DFT results

Ge5HfN8 in I-4, tetragonal by r2SCAN -> hole eff. mass (directional harmonic avg.) 1.095 m₀